Computed values

reaction Mo(CH$_{2}$CHCH$_{2}$)$_{4}$* + H* → Mo(CH$_{2}$CHCH$_{2}$)$_{3}$* + CH$_{3}$CHCH$_{2}$* on the Mo(110) surface | harmonic transition-state theory on rev-vdW-DF2 (remark: this method missed its lab check on barriers; a lower path, on which other bonds change too, may exist; only an estimate, as no saddle converged; further bonds break past the saddle) | log10 of the forward rate constant in s⁻¹ at 200 °C, per site at unit coverages -3.5 | log10 of the forward rate constant in s⁻¹ at 300 °C, per site at unit coverages -0.4 | log10 of the forward rate constant in s⁻¹ at 400 °C, per site at unit coverages 1.8 | lg(k$_{rev}$/s⁻¹) at 300 °C, site-normalised, unit coverages -32.5
dissociation of adsorbed NHNH into adsorbed NHN and H on the Hf/N-terminated HfN(100) surface | harmonic transition-state theory on RPBE//rev-vdW-DF2 (remark: the program warned about an electronic state) | 200 °C forward rate constant, log10(k/s⁻¹) 0.4 | 300 °C forward rate constant, log10(k/s⁻¹) 2.6 | 400 °C forward rate constant, log10(k/s⁻¹) 4.1 | lg(k$_{rev}$/s⁻¹) at 300 °C, site-normalised, unit coverages 3.7 | log10 of the reactive sticking probability at 300 °C 0.0
*Ru(CH$_{2}$CHCHCH$_{2}$) → *Ru + *CH$_{2}$CHCHCH$_{2}$ on Ru(0001) | harmonic transition-state theory on optB88-vdW//rev-vdW-DF2 (remark: the same calculation in rev-vdW-DF2 missed its lab check on barriers) | 200 °C forward rate constant, log10(k/s⁻¹) 8.3 | 300 °C forward rate constant, log10(k/s⁻¹) 9.1 | 400 °C forward rate constant, log10(k/s⁻¹) 9.6 | lg(k$_{rev}$/s⁻¹) at 300 °C, site-normalised, unit coverages 7.6
reaction chain-C6* → 2 CCC* on Al/Ir-terminated IrAl(110), chain-C6: a chain of bare carbon atoms | harmonic transition-state theory on r²SCAN+rVV10//rev-vdW-DF2 (remark: the same calculation in rev-vdW-DF2 missed its lab check on barriers) | 200 °C forward rate constant, log10(k/s⁻¹) -6.1 | 300 °C forward rate constant, log10(k/s⁻¹) -2.9 | 400 °C forward rate constant, log10(k/s⁻¹) -0.6 | lg(k$_{rev}$/s⁻¹) at 300 °C, site-normalised, unit coverages 3.1
reaction Hacac* → acac* + H* on Al-terminated θ-CuAl2(001), Hacac: acetylacetone (enol), acac: acetylacetonate | harmonic transition-state theory on rev-vdW-DF2 (remark: this method missed its lab check on barriers) | 200 °C forward rate constant, log10(k/s⁻¹) 11.9 | 300 °C forward rate constant, log10(k/s⁻¹) 12.1 | 400 °C forward rate constant, log10(k/s⁻¹) 12.3 | log10 of the reactive sticking probability at 300 °C 0.0
reaction Ni(Me-amd)* + H* → Ni* + HMe-amd* on Ni(111), HMe-amd: N,N'-dimethylacetamidine, Me-amd: N,N'-dimethylacetamidinate | harmonic transition-state theory on r²SCAN+rVV10//rev-vdW-DF2 (remark: the same calculation in rev-vdW-DF2 missed its lab check on barriers) | log10 of the forward rate constant in s⁻¹ at 200 °C, per site at unit coverages -0.4 | log10 of the forward rate constant in s⁻¹ at 300 °C, per site at unit coverages 2.1 | log10 of the forward rate constant in s⁻¹ at 400 °C, per site at unit coverages 3.9 | lg(k$_{rev}$/s⁻¹) at 300 °C, site-normalised, unit coverages 9.4
elementary step TaCl$_{3}$* + * → TaCl$_{2}$* + Cl* on Al$_{3}$Ta(110) with Al termination | harmonic transition-state theory on rev-vdW-DF2 (remark: this method missed its lab check on barriers) | 200 °C forward rate constant, log10(k/s⁻¹) 9.0 | 300 °C forward rate constant, log10(k/s⁻¹) 9.6 | 400 °C forward rate constant, log10(k/s⁻¹) 10.1 | lg(k$_{rev}$/s⁻¹) at 300 °C, site-normalised, unit coverages 9.2 | log10 of the reactive sticking probability at 300 °C 0.0
cyclo[C(CCH)CHCHCHCH]* + * → cyclo[C(CCH)CCHCHCH]* + H* on CoAl(110) (Al/Co-terminated) | harmonic transition-state theory on rev-vdW-DF2 (remark: this method missed its lab check on barriers) | 200 °C forward rate constant, log10(k/s⁻¹) 7.5 | 300 °C forward rate constant, log10(k/s⁻¹) 8.6 | 400 °C forward rate constant, log10(k/s⁻¹) 9.4 | lg(k$_{rev}$/s⁻¹) at 300 °C, site-normalised, unit coverages 7.5
the reaction star-C4* → CCC* + C* on Ir(111), star-C4: three bare carbon atoms around a fourth | harmonic transition-state theory on optB88-vdW//rev-vdW-DF2 (remark: the same calculation in rev-vdW-DF2 missed its lab check on barriers) | 200 °C forward rate constant, log10(k/s⁻¹) 6.1 | 300 °C forward rate constant, log10(k/s⁻¹) 7.4 | 400 °C forward rate constant, log10(k/s⁻¹) 8.3 | lg(k$_{rev}$/s⁻¹) at 300 °C, site-normalised, unit coverages 3.8
dissociation of adsorbed Co(CH$_{2}$CHCH$_{2}$) into adsorbed Co(CH$_{2}$CHCH) and H on the Co/Si-terminated CoSi(100) surface | harmonic transition-state theory on r²SCAN+rVV10//rev-vdW-DF2 (remark: the same calculation in rev-vdW-DF2 missed its lab check on barriers; the energy of spin polarization is rev-vdW-DF2's; the slab's lower magnetic state isn't used) | 200 °C forward rate constant, log10(k/s⁻¹) 6.0 | 300 °C forward rate constant, log10(k/s⁻¹) 7.2 | 400 °C forward rate constant, log10(k/s⁻¹) 8.0 | lg(k$_{rev}$/s⁻¹) at 300 °C, site-normalised, unit coverages 11.4
cyclo[CCHCHCHCHCH]* → cyclo[CCHCHCCHCH]* + H* on W(110) | harmonic transition-state theory on rev-vdW-DF2 (remark: this method missed its lab check on barriers) | 200 °C forward rate constant, log10(k/s⁻¹) 4.8 | 300 °C forward rate constant, log10(k/s⁻¹) 6.2 | 400 °C forward rate constant, log10(k/s⁻¹) 7.2 | lg(k$_{rev}$/s⁻¹) at 300 °C, site-normalised, unit coverages 4.4
splitting of surface-bound WF into adsorbed tungsten and fluorine atoms on Si-terminated tetragonal WSi$_{2}$(112) | harmonic transition-state theory on optB88-vdW//rev-vdW-DF2 (remark: the same calculation in rev-vdW-DF2 missed its lab check on barriers) | 200 °C forward rate constant, log10(k/s⁻¹) 1.3 | 300 °C forward rate constant, log10(k/s⁻¹) 3.3 | 400 °C forward rate constant, log10(k/s⁻¹) 4.6 | lg(k$_{rev}$/s⁻¹) at 300 °C, site-normalised, unit coverages 7.7
the reaction Co(CH2CCH2)(CO)3* → Co(CH2CCH2)(CO)2* + CO* on Co(0001) | harmonic transition-state theory on optB88-vdW//rev-vdW-DF2 (remark: the same calculation in rev-vdW-DF2 missed its lab check on barriers) | 200 °C forward rate constant, log10(k/s⁻¹) 11.9 | 300 °C forward rate constant, log10(k/s⁻¹) 12.1 | 400 °C forward rate constant, log10(k/s⁻¹) 12.3 | lg(k$_{rev}$/s⁻¹) at 300 °C, site-normalised, unit coverages 9.1
elementary step SiH$_{2}$N(CH$_{3}$)$_{2}$* + * → SiHN(CH$_{3}$)$_{2}$* + H* on NbSi$_{2}$(10-12) with Si termination | harmonic transition-state theory on optB88-vdW//rev-vdW-DF2 (remark: the same calculation in rev-vdW-DF2 missed its lab check on barriers) | 200 °C forward rate constant, log10(k/s⁻¹) 9.0 | 300 °C forward rate constant, log10(k/s⁻¹) 9.7 | 400 °C forward rate constant, log10(k/s⁻¹) 10.2 | lg(k$_{rev}$/s⁻¹) at 300 °C, site-normalised, unit coverages 9.0
CH$_{2}$C* → CH$_{2}$* + C* on Si-terminated Mo$_{3}$Si(110) | harmonic transition-state theory on optB88-vdW//rev-vdW-DF2 (remark: the same calculation in rev-vdW-DF2 missed its lab check on barriers) | 200 °C forward rate constant, log10(k/s⁻¹) -5.4 | 300 °C forward rate constant, log10(k/s⁻¹) -2.2 | 400 °C forward rate constant, log10(k/s⁻¹) 0.1 | lg(k$_{rev}$/s⁻¹) at 300 °C, site-normalised, unit coverages 7.3
reaction Al(dmap)Cl* → AlCl* + dmap* on Al/Ni-terminated NiAl(110), dmap: 1-dimethylamino-2-propoxide | harmonic transition-state theory on optB88-vdW//rev-vdW-DF2 (remark: the same calculation in rev-vdW-DF2 missed its lab check on barriers; DFT didn't follow the whole path) | 200 °C forward rate constant, log10(k/s⁻¹) 0.6 | 300 °C forward rate constant, log10(k/s⁻¹) 2.8 | 400 °C forward rate constant, log10(k/s⁻¹) 4.3 | lg(k$_{rev}$/s⁻¹) at 300 °C, site-normalised, unit coverages 11.4
cleavage of bromine from surface-bound SiHBr$_{3}$, with SiHBr$_{2}$ and Br both staying adsorbed, on tetragonal MoSi$_{2}$(112) terminated by silicon | harmonic transition-state theory on r²SCAN+rVV10//rev-vdW-DF2 (remark: the same calculation in rev-vdW-DF2 missed its lab check on barriers) | 200 °C forward rate constant, log10(k/s⁻¹) 8.0 | 300 °C forward rate constant, log10(k/s⁻¹) 8.8 | 400 °C forward rate constant, log10(k/s⁻¹) 9.3 | lg(k$_{rev}$/s⁻¹) at 300 °C, site-normalised, unit coverages -5.0 | log10 of the reactive sticking probability at 300 °C -3.8
H$_{2}$O(a) + O(a) → 2 OH(a) step at the Al$_{3}$Ti(110) surface terminated by Al atoms | harmonic transition-state theory on optB88-vdW//rev-vdW-DF2 (remark: the same calculation in rev-vdW-DF2 missed its lab check on barriers) | log10 of the forward rate constant in s⁻¹ at 200 °C, per site at unit coverages 11.1 | log10 of the forward rate constant in s⁻¹ at 300 °C, per site at unit coverages 11.2 | log10 of the forward rate constant in s⁻¹ at 400 °C, per site at unit coverages 11.3 | lg(k$_{rev}$/s⁻¹) at 300 °C, site-normalised, unit coverages 10.3
bond scission of adsorbed RuH$_{2}$(PF$_{3}$)$_{3}$ that gives RuH$_{2}$(PF$_{3}$)$_{2}$* and PF$_{3}$* on the Al-terminated (100) surface of RuAl | harmonic transition-state theory on rev-vdW-DF2 (remark: this method missed its lab check on barriers) | 200 °C forward rate constant, log10(k/s⁻¹) 8.9 | 300 °C forward rate constant, log10(k/s⁻¹) 9.6 | 400 °C forward rate constant, log10(k/s⁻¹) 10.1
Ni(cyclo[CCHCHCHCH])* dissociation on Si-terminated NiSi$_{2}$(111) (forming Ni* + cyclo[CCHCHCHCH]*) | harmonic transition-state theory on rev-vdW-DF2 (remark: this method missed its lab check on barriers; no saddle was found on the path) | 200 °C forward rate constant, log10(k/s⁻¹) 6.8 | 300 °C forward rate constant, log10(k/s⁻¹) 8.0 | 400 °C forward rate constant, log10(k/s⁻¹) 8.9 | lg(k$_{rev}$/s⁻¹) at 300 °C, site-normalised, unit coverages 10.2
SiF$_{3}$I* ⟶ SiF$_{3}$* + I* dissociation on the mixed Ru/Si-terminated (110) facet of RuSi (CsCl type) | harmonic transition-state theory on RPBE//rev-vdW-DF2 (remark: the reactant is unbound in this method, so this means little) | 200 °C forward rate constant, log10(k/s⁻¹) 7.6 | 300 °C forward rate constant, log10(k/s⁻¹) 8.4 | 400 °C forward rate constant, log10(k/s⁻¹) 9.0
Rh(C$_{2}$H$_{5}$)Cl$_{2}$* → Rh(C$_{2}$H$_{4}$)Cl$_{2}$* + H* on Rh(111) | harmonic transition-state theory on rev-vdW-DF2 (remark: this method missed its lab check on barriers) | 200 °C forward rate constant, log10(k/s⁻¹) 8.2 | 300 °C forward rate constant, log10(k/s⁻¹) 9.0 | 400 °C forward rate constant, log10(k/s⁻¹) 9.6 | lg(k$_{rev}$/s⁻¹) at 300 °C, site-normalised, unit coverages 5.1
scission of SiH$_{3}$I* into SiH$_{2}$I* and H* on the (011) face of IrSi terminated by Si (axes b < a < c) | harmonic transition-state theory on RPBE//rev-vdW-DF2 (remark: the saddle has no imaginary mode on a rigid slab; it probably has a faster way to split; the saddle is mainly another motion than the bond's breaking; the reactant is unbound in this method, so this means little) | 200 °C forward rate constant, log10(k/s⁻¹) 12.1 | 300 °C forward rate constant, log10(k/s⁻¹) 12.2 | 400 °C forward rate constant, log10(k/s⁻¹) 12.2
reaction Mo(N(CH3)2)4(NH)* → Mo(N(CH3)2)4* + NH* on Mo/N-terminated β-Mo2N(001) | harmonic transition-state theory on RPBE//rev-vdW-DF2 | 200 °C forward rate constant, log10(k/s⁻¹) -0.3 | 300 °C forward rate constant, log10(k/s⁻¹) 2.0 | 400 °C forward rate constant, log10(k/s⁻¹) 3.7 | lg(k$_{rev}$/s⁻¹) at 300 °C, site-normalised, unit coverages 2.7
the reaction HCl* → Cl* + H* on Al/Sc-terminated Al3Sc(111) | harmonic transition-state theory on RPBE//rev-vdW-DF2 (remark: the path may rise further; probably too high; only an estimate, as no saddle converged) | 200 °C forward rate constant, log10(k/s⁻¹) 12.8 | 300 °C forward rate constant, log10(k/s⁻¹) 12.7 | 400 °C forward rate constant, log10(k/s⁻¹) 12.7 | lg(k$_{rev}$/s⁻¹) at 300 °C, site-normalised, unit coverages 0.2 | log10 of the reactive sticking probability at 300 °C -0.9
dissociation of adsorbed CH$_{3}$CH$_{2}$CH$_{2}$CH$_{2}$ into adsorbed CH$_{3}$CH$_{2}$CH$_{2}$CH and H on the N/Ti-terminated TiN(100) surface | harmonic transition-state theory on RPBE//rev-vdW-DF2 | 200 °C forward rate constant, log10(k/s⁻¹) -9.9 | 300 °C forward rate constant, log10(k/s⁻¹) -6.0 | 400 °C forward rate constant, log10(k/s⁻¹) -3.2 | lg(k$_{rev}$/s⁻¹) at 300 °C, site-normalised, unit coverages 7.0
reaction cyclo[C(CH3)(SiCl2)CHCHCHCH]* → (MeCp)* + SiCl2* on Si-terminated ZrSi2(021) (axes c < a < b) | harmonic transition-state theory on RPBE//rev-vdW-DF2 | 200 °C forward rate constant, log10(k/s⁻¹) 7.1 | 300 °C forward rate constant, log10(k/s⁻¹) 8.2 | 400 °C forward rate constant, log10(k/s⁻¹) 9.0 | lg(k$_{rev}$/s⁻¹) at 300 °C, site-normalised, unit coverages -0.5
the reaction SiHI* → SiI* + H* on Ni-terminated δ-Ni2Si(100) (axes b < a < c) | harmonic transition-state theory on r²SCAN+rVV10//rev-vdW-DF2 (remark: the same calculation in rev-vdW-DF2 missed its lab check on barriers) | 200 °C forward rate constant, log10(k/s⁻¹) 10.1 | 300 °C forward rate constant, log10(k/s⁻¹) 10.6 | 400 °C forward rate constant, log10(k/s⁻¹) 11.0
the reaction COOH* → COH* + O* on Cu(111) | harmonic transition-state theory on optB88-vdW//rev-vdW-DF2 (remark: the same calculation in rev-vdW-DF2 missed its lab check on barriers; probably too high; only an estimate, as no saddle converged) | 200 °C forward rate constant, log10(k/s⁻¹) -7.8 | 300 °C forward rate constant, log10(k/s⁻¹) -4.0 | 400 °C forward rate constant, log10(k/s⁻¹) -1.3 | lg(k$_{rev}$/s⁻¹) at 300 °C, site-normalised, unit coverages 8.2
CoCl$_{2}$* + SiI$_{3}$* -> CoCl* + SiClI$_{3}$* on Si-terminated CoSi$_{2}$ (111) | harmonic transition-state theory on r²SCAN+rVV10//rev-vdW-DF2 (remark: the same calculation in rev-vdW-DF2 missed its lab check on barriers; further bonds break past the saddle) | log10 of the forward rate constant in s⁻¹ at 200 °C, per site at unit coverages 0.3 | log10 of the forward rate constant in s⁻¹ at 300 °C, per site at unit coverages 2.5 | log10 of the forward rate constant in s⁻¹ at 400 °C, per site at unit coverages 4.2 | lg(k$_{rev}$/s⁻¹) at 300 °C, site-normalised, unit coverages 13.1
HCHO* -> CH$_{2}$* + O* on RhSi(011) with the MnP structure, Si-terminated, in the b < a < c setting | harmonic transition-state theory on rev-vdW-DF2 (remark: this method missed its lab check on barriers) | 200 °C forward rate constant, log10(k/s⁻¹) 1.0 | 300 °C forward rate constant, log10(k/s⁻¹) 3.2 | 400 °C forward rate constant, log10(k/s⁻¹) 4.7 | lg(k$_{rev}$/s⁻¹) at 300 °C, site-normalised, unit coverages 5.7 | log10 of the reactive sticking probability at 300 °C -0.6
reaction Ti(Cp)* + H* → Ti* + CpH* on Si-terminated C49-TiSi2(021) (axes a < c < b) | harmonic transition-state theory on optB88-vdW//rev-vdW-DF2 (remark: the same calculation in rev-vdW-DF2 missed its lab check on barriers; only an estimate, as no saddle converged) | log10 of the forward rate constant in s⁻¹ at 200 °C, per site at unit coverages -15.3 | log10 of the forward rate constant in s⁻¹ at 300 °C, per site at unit coverages -10.2 | log10 of the forward rate constant in s⁻¹ at 400 °C, per site at unit coverages -6.7 | lg(k$_{rev}$/s⁻¹) at 300 °C, site-normalised, unit coverages 8.6